Calculated properties

Within DD-PBE0 on HSE06 geometries, Zn at the Si position in beta-CSi (3C polytype, charge +1, spin 3/2, about Td symmetry, nucleus: C with 4 Si at 1.89 Å, 2.95 Å from the atom with the most spin, mean of 12 alike) is found to have an isotropic ¹³C hyperfine coupling a of 2.85 MHz, an axial ¹³C hyperfine coupling b (A∥ = a + 2b) of 1.95 MHz and a net spin on the atom (in its Voronoi cell) of 0.052 electrons.
Within PBEsol on HSE06 geometries, substitutional Ga in diamond (C) (charge 0, spin 1/2, about C3v symmetry, nucleus: C with 4 C at 1.52 to 1.55 Å, 5.29 Å from the atom with the most spin, mean of 3 alike) is found to have an isotropic ¹³C hyperfine coupling a of 2.34 MHz, an axial ¹³C hyperfine coupling b (A∥ = a + 2b) of 1.29 MHz and a net spin on the atom (in its Voronoi cell) of 0.009 electrons.